DFT results

Calculations on trigonal Fe₂La₉Sn₃ (space group P3̄m1) with r2SCAN yield an average volume per atom of 30.3 Å^3/atom.

Calculations on monoclinic BiFeNa₂O₄ (space group P2/m) (in the Na₂TlFeO₄ lattice) with HSE06 yield a max. atomic spin moment ms of 4.145 μB.

With r2SCAN, we obtain for tetragonal AgCuPd₄Sn₂ (space group P4/nmm) (remark: doubtful) a k at 589 nm of 2.581.

Calculations on cubic AlCo₂Mn (space group Fm3̄m) ((110) in-plane biaxial strain of +1.6%) with r2SCAN yield a D(E) averaged from about 0.2 eV below to about 0.2 eV above EF of 0.563 states/eV per atom, a mean Fermi velocity ⟨vF⟩ of 1.789 10⁵ m/s, a spin polarization around the Fermi energy of 33.08 % and a max. atomic spin moment ms of 2.816 μB.

Calculations on Ag5F4I (space group I4/m) (+1.5% biaxial strain in the (001) plane) with HSE06 yield a strain component in the direction normal to (001) of -1.412 %.

With r2SCAN, we obtain for Ti6C5S (space group C2/m) an average volume per atom of 11.0 Å^3/atom.

Calculations on Cs3AlF6 (space group I4/m) with HSE06 yield a mass density of 4.414 g cm⁻³, a mean nearest-neighbor separation of 2.189 Å, an a-axis lattice constant of 6.572 Å, a lattice constant c of 9.401 Å and an avg. 1NN shell distance (Cs site) of 3.128 Å.

With PBEsol, we obtain for tetragonal B₇N₄P₃ (space group I4̄m2) (+3% [100] uniaxial strain) (remark: doubtful: the gap is so narrow that the bands may be inverted) a mh* (harmonic average over directions) of 0.282 mₑ.

With PET-OMat-S (machine-learned potential), we obtain for tetragonal AlCo₅Ti₄ (space group P4/mmm) a c44 of 74.69 GPa, a Poisson's ratio νH in the Hill approximation of 0.304, a polycrystalline longitudinal sound velocity of 6.144 km/s, a polycrystalline transverse sound velocity of 3.258 km/s and a Debye temperature ΘD from the average sound velocity of 461.6 K.

Calculations on monoclinic CaCs₂S₄Zn₂ (space group C2/m) with PBEsol yield a mh* (harmonic average over directions) of 0.759 mₑ.

With r2SCAN, we obtain for BaZnSb2 (space group I4/mmm) an average volume per atom of 30.4 Å^3/atom.

With HSE06, we obtain for monoclinic Ag₃Al₄Ir₆Rh₃ (space group Cm) (in the Ag₃Rh₃Co₆Al₄ lattice) a D(E) averaged from about 0.4 eV below to about 0.4 eV above EF of 0.517 states/eV per atom.

With rev-vdW-DF2, we obtain for monoclinic AlSe₄Ta (space group P2/m) a computed electronic band gap of 0.00 eV.

Calculations on monoclinic LaO₆Sr₂Ta (space group C2/m) ((001) in-plane biaxial strain of -2%) with PBEsol yield an electron effective mass m* of 0.73 mₑ.

Calculations on tetragonal CCl₆Sr₆Te (space group P4/mmm) with WC yield a c44 of 10.62 GPa, a Poisson's ratio νH in the Hill approximation of 0.272, a polycrystalline longitudinal sound velocity of 4.203 km/s, a polycrystalline transverse sound velocity of 2.354 km/s and a Debye temperature ΘD from the average sound velocity of 249.7 K.

Calculations on triclinic C₁₈H₁₅BrF₃NO (space group P1) with DD-RSH-CAM yield a computed electronic band gap of 6.38 eV.

Calculations on monoclinic ordered In₀.₅Al₁.₅NAs (space group Cm) with MACE-MPA-0 (machine-learned potential) (remark: doubtful: it relaxed to a cell whose proportions differ from the given one's by over 8%) yield a Debye temperature ΘD from the average sound velocity of 337.8 K.

With HSE06, we obtain for orthorhombic AlCrO₂Zr₆ (space group Amm2) (at a pressure of 8 GPa) an average volume per atom of 15.9 Å^3/atom.

With LDA, we obtain for orthorhombic Br₃I₃K₂S (space group Fmm2) (under biaxial strain of +2.4% in the (001) plane, other dimensions fixed) an E_strained − E_unstrained of 6.243 meV atom⁻¹ and a mean in-plane normal stress in the tension-positive convention of 1.226 GPa.

Calculations on trigonal Co₂Pt₇ (space group P3̄1m) with PBEsol yield a formation energy from the elements of -0.04 eV per atom.

With PBEsol, we obtain for trigonal Au₃BiIn (space group P3m1) ((0001) in-plane biaxial strain of +1%) (remark: doubtful) an E_strained − E_unstrained of 1.647 meV atom⁻¹.

With HSE06, we obtain for tetragonal Ga₂GeMn₅ (space group I4̄m2) (remark: not the ground state) a computed electronic band gap of 0.00 eV.

Calculations on rhombohedral H₄Hf₄I₄SeTe₃ (space group R3m) with r²SCAN+rVV10 yield an average volume per atom of 22.3 Å^3/atom.

Calculations on fcc Rn (initially FCC) with HSE06+D3 yield a computed electronic band gap of 6.07 eV.

Calculations on Gd2Cu2AlGa5 (space group Amm2) with PET-OMat-S (machine-learned potential) yield a bulk modulus K of 77 GPa.

Calculations on monoclinic CsGaSe₂ (space group C2/c) with HSE06 yield an electron effective mass m* of 0.27 mₑ.

With HSE06, we obtain for orthorhombic Al₂O₅Ti (space group Pnnm) ((010) in-plane biaxial strain of +2%) (remark: doubtful: two programs disagree under PBEsol) an E_strained − E_unstrained of 7.796 meV atom⁻¹.

Calculations on trigonal Pb₂SSe₂Sn (space group P3̄m1) with LDA (remark: doubtful: it includes the strain energy of another functional's geometry) yield a formation energy from the elements of -0.50 eV per atom.

With r2SCAN, we obtain for rhombohedral Mn₂MoN (space group R3̄m) (remark: not the ground state) a D(E) averaged from about 0.2 eV below to about 0.2 eV above EF of 0.616 states/eV per atom, a mean Fermi velocity ⟨vF⟩ of 3.434 10⁵ m/s, a spin polarization around the Fermi energy of -5.85 % and a max. atomic spin moment ms of 2.521 μB.

Calculations on cubic Co₄PtTi (space group F4̄3m) with rev-vdW-DF2 yield a formation energy from the elements of -0.28 eV per atom.

With MACE-MPA-0 (machine-learned potential), we obtain for tetragonal Fe₅Si₇ (space group I4mm) a c44 of 90.10 GPa, a Poisson's ratio νH in the Hill approximation of 0.264, a polycrystalline longitudinal sound velocity of 7.060 km/s, a polycrystalline transverse sound velocity of 3.999 km/s and a Debye temperature ΘD from the average sound velocity of 567.1 K.

Calculations on sinoite (N₂OSi₂) with GW (G0W0 from HSE06) yield a computed electronic band gap of 7.51 eV.